DFT results

r²SCAN+rVV10 with independent particles and G0W0's gap predicts that CoSeCl (No. 12) (gap: G0W0, wavelength: 193, thickness: 500) has a difference in optical absorption threshold between polarizations of 0.14 eV, a linear absorption coefficient at a wavelength of 193 nm of 71.89 per μm, a theoretical maximum solar cell efficiency for a film 500 nm thick of 29.5 % and an electronic contribution to the relative permittivity at the independent-particle level of 9.88. Meep, on r²SCAN+rVV10 gives La₅B₂N₆ (No. 12) a wire-grid PER at 365 nm of 11.4 dB and an optical transmission through the wire-grid polarizer (WGP) at 365 nm of 77 %. DFT-r2SCAN gives Sr₂InNbO₆(111̄) surface (No. 14) a surface energy of 1.23 J m-2. r²SCAN+rVV10 gives the (211) surface of NdBiAl2O6 (Imm2) a surface energy of 1.63 J m-2. r²SCAN+rVV10 predicts that Sr4SeS3 (C2/m) has a net magnetization of 0.00 Bohr magnetons per atom. DFT-HSE06 gives Ga₂SnTe (No. 122) a calculated Eg (direct) of 0.57 eV, a crystallographic density Dx of 5.33 g/cc and a formation energy with respect to competing phases of 33 meV per atom. Meep, on r²SCAN+rVV10 gives Ho3As2S (Immm) a wire-grid PER at 365 nm of 20.4 dB and an optical transmission through the wire-grid polarizer (WGP) at 365 nm of 69 %. DFT-r2SCAN predicts that Ba₃AgCd₂In (No. 63) has a bulk modulus K of 27 GPa. DFT-r2SCAN predicts that Sm₂Ge₂O₇ (No. 12) has a rigidity modulus of 43 GPa and a Young modulus of 116 GPa. DFT-r2SCAN predicts that Tb4PtGa12 (Im-3m) has a width of the energy window where the principal components of Re ε differ in sign of 0.00 eV, a C*ab of 1, a lightness in CIE L*a*b* colour space of 82, a CIE a* of 1, a color coordinate b* of -1 and a lowest plasma energy Ep over electric-field directions of 3.64 eV. DFT-r2SCAN predicts that TaMoNi₆ (No. 25) has a formation energy per atom of -0.20 eV per atom. DFT-r2SCAN gives Sc₃Co₂In₄ (No. 174) an atomic volume of 19.1 Å³ per atom.